First-principles data

Sc$_{2}$SeTe$_{2}$, two-dimensional crystal
functional: MS2
harmonic average of the effective mass of holes over crystal directions: 0.221 mₑ

Zn$_{2}$CaSb$_{2}$ (space group P$\bar{3}$m1), under an applied pressure of 1 GPa
functional: DFT (r2SCAN)
volume strain ε$_{V}$: -1.897 %